Formula; Symmetry; Case; Theory; Remark; Result
Te–Re pair (neutral atoms, isolated); -; lowest electronic state found, spin-unrestricted; scalar-relativistic r2SCAN; -; "net unpaired electron count at an internuclear distance of 1.8 Å 1; net unpaired electron count at an internuclear distance of 2 Å 5; net unpaired electron count at an internuclear distance of 2.2 Å 5; net unpaired electron count at an internuclear distance of 2.4 Å 5"
gas-phase electron–GaHI collision process yielding the GaH⁺ fragment ion, a neutral I atom and 2 free electrons; -; -; B2GP-PLYP-D3(BJ)//ωB97X-D3(BJ); not checked against measurements; minimum energy thermochemically required for the reaction at 0 K 10.14 eV
bixbyite In2O3; Ia-3; interstitial H next to interstitial O, charge 0, spin 1/2, about C1 symmetry, nucleus: In with 6 O at 2.13 to 2.26 Å, 2.5 Å from the atom with the most spin; r2SCAN on HSE06 geometries; this charge is never the stable one; "indium-115 quadrupole coupling constant eQV_zz/h 155 MHz; Voronoi spin population of the atom -0.004 electrons"
[Ni(C₂H₈N₂)(H₂O)₄]2+ in water; -; "octahedral, triplet, ligand bound by 2 amine N; ligand, in any protonation state: ethylenediamine"; B3LYP-D4/C-PCM with 12 explicit outer waters; -; "average bond distance between Ni and the amine N of the ligand 2.091 Å; average nickel–water bond length 2.136 Å; number of H-bonds donated by the solute to the outer waters 9; number of hydrogen bonds accepted from outer-sphere water molecules 3"
the gas-phase silylation SiCl(CH3)3 + Si2H6 → CH3SiCl(CH3)SiH3 + SiH3CH3; -; -; PW6B95-D3(BJ)//ωB97X-D3(BJ); not checked against measurements; enthalpy of reaction at 298 K 13.8 kJ mol⁻¹
NH₂/H-terminated Si(100)-(2×1) (one of each per dimer, all NH₂ on the same side of the dimer row); -; band of the rock of NH2 bonded to Si (4 modes per cell), 1.2 nm² cell; rev-vdW-DF2; not checked against measurements; infrared intensity per cell for polarization perpendicular to the surface 0.9 km/mol
clean AlN(101̄0) slab; -; "O atom (in CH3O; bonded to C, and to Al of the surface) of reacted MeOH (split into CH3O (on Al) and H (on N)), coverage 1.08 per nm²"; PBEsol ΔSCF on r2SCAN+rVV10 geometries; "not checked against measurements; other products may be lower"; ΔBE(O 1s) vs. O bonded to H and C in MeOH(g) -3.60 eV
reaction AlCpCl* → AlCl* + (Cp)* on Al/Ni-terminated NiAl(110); -; -; optB88-vdW//rev-vdW-DF2; the same calculation in rev-vdW-DF2 missed its lab check; energy barrier for the surface reaction from the adsorbed initial state 0.53 eV
Ru; P6₃/mmc; pair of substitutional aluminum (replacing ruthenium) and interstitial carbon atoms, 96-site supercell; PBEsol on rescaled r2SCAN geometries; "not checked against measurements; the interaction reaches far, so further shells and periodic images may matter"; E_bind for the most energetically favourable geometry found (positive if bound) 0.170 eV
Mn–Cu pair (neutral atoms, isolated); -; lowest electronic state found, head-on collision, by centre-of-mass energy; scalar-relativistic MP2; not checked against measurements; "closest-approach distance at 1 eV 1.822 Å; closest-approach distance at 3 eV 1.682 Å; closest-approach distance at 10 eV 1.452 Å; closest-approach distance at 30 eV 1.203 Å; closest-approach distance at 300 eV 0.724 Å; closest-approach distance at 3000 eV 0.3698 Å"
Te–Ir pair (neutral atoms, isolated); -; lowest electronic state found, the interaction energy over the bare nuclei's repulsion; scalar-relativistic r2SCAN; "not checked against measurements; lacks spin-orbit coupling, which matters here"; "screening function at r = 2 Å -4.39e-05; screening function at r = 2.2 Å -0.000131"
the aqueous cleavage of the Si-O bond of Si(C3H7)(OH)2-OSiH3 (a cluster model of a low-k film or a silane's monolayer) by OH⁻; -; 3 further explicit waters, etchant at 1 mol/L, associative path; PBE0-D3(BJ)/SMD//B3LYP-D4; "this method missed its lab check; the change with temperature is unreliable"; log10(k_Eyring/s⁻¹) per bond at 80 °C with 1 mol/L etchant 2.7
the hcp Ru(0001) / W-terminated W5Si3-type W5Si3(110) junction; -; listed from the bottom up, matched at 16:3 surface cells, strained by up to 0.9%, each crystal's close-packed rows turned from the last one's by 9°; r2SCAN + Landauer transport; "this method missed its lab check on sharp joins of pure metals; an idealized interface; a lower structure may exist"; "RA 2.26 fΩ m²; mean electron reflection probability for incidence from the lower Ru 83.6 %; mean electron reflection probability for incidence from the upper W₅Si₃ 41.8 %; Landauer conductance per unit area 0.2775 ×10¹⁵ S/m²"
gas-phase abstraction Ru(acac)2(CO)2 + H → Ru(CH3C(O)CHC(CH2)O)(acac)(CO)2 + H2; -; acac: acetylacetonate; ωB97M-V//ωB97X-D3(BJ); this method missed its lab check on activation energies; activation enthalpy ΔH‡ at 298 K for the doublet pathway from isolated reactants 29.9 kJ mol⁻¹
t-Hf₀.₅Zr₀.₅O₂ (112) slab in vacuum (P42/nmc, 8 cation layers); -; indexed on a 3.6 × 3.6 × 5.2 Å cell, Hf and Zr in alternate planes, with 1 × (3 O replaced by 2 N) on each face per 37 Å² cell; r2SCAN+rVV10; "not checked against measurements; it may have no barrier to the lower form; only metastable"; "surface stress along the 5.06 Å cell edge (tensile positive) -3.89 N/m; τ_⊥ (surface stress normal to the 5.06 Å cell edge, tension positive) 4.87 N/m; absolute value of the shear surface stress τ_xy with x parallel to the 5.06 Å lattice vector 0.28 N/m"
substitutional Sb at a top-layer Si site of the Si-terminated IrSi(011) surface; -; axes b < a < c; rev-vdW-DF2; this method missed its lab check on pure metals; ΔE_sub (Sb from SbH₃(g) − 3/2 H₂(g), Si to Si(s)) -1.66 eV